elementary step star-C4(ads) → CCC(ads) + C(ads) on Ru(10-15), star-C4: three bare carbon atoms around a fourth by optB88-vdW//rev-vdW-DF2 (remark: the same calculation in rev-vdW-DF2 missed its lab check) → activation energy from the adsorbed reactant 0.46 eV
the reaction MoCp(CO)2* → Mo(CO)2* + (Cp)* on Mo(110) by RPBE//rev-vdW-DF2 (remark: a much lower path may exist; DFT didn't follow the whole path) → activation energy from the adsorbed reactant 2.12 eV
reaction hfac* → CHC(CF3)O* + CF3CO* on Rh(211), hfac: hexafluoroacetylacetonate by RPBE//rev-vdW-DF2 → activation energy from the adsorbed reactant 0.41 eV
the reaction Ni(Me-amd)* → Ni* + Me-amd* on Al/Ni-terminated NiAl(110), Me-amd: N,N'-dimethylacetamidinate by r²SCAN+rVV10//rev-vdW-DF2 (remark: the same calculation in rev-vdW-DF2 missed its lab check; the saddle has no imaginary mode on a rigid slab) → activation energy from the adsorbed reactant 0.49 eV
the reaction Ir(CH2CHCH)(CO)3* → Ir(CO)3* + CH2CHCH* on Ir(211) by rev-vdW-DF2 (remark: this method missed its lab check; the barrier may be far too high, as the path may not begin at the reactant's lowest pose; only an estimate, as no saddle converged) → activation energy from the adsorbed reactant 0.65 eV
cleavage of cyclo[CH(SiCl3)CHCHCHCH]* into C5H5* and SiCl3* on the Si-terminated (021) facet of C49-phase TiSi2 (cell edges a < c < b) by r²SCAN+rVV10//rev-vdW-DF2 (remark: the same calculation in rev-vdW-DF2 missed its lab check; a much lower path may exist; DFT didn't follow the whole path) → activation energy from the adsorbed reactant 1.52 eV, apparent activation energy relative to the gas-phase reactant 0.15 eV
the reaction Ti(NH2)F3* → Ti(HF)(NH)F2* on N/Ti-terminated TiN(100) by optB88-vdW//rev-vdW-DF2 (remark: the same calculation in rev-vdW-DF2 missed its lab check) → activation energy from the adsorbed reactant 2.85 eV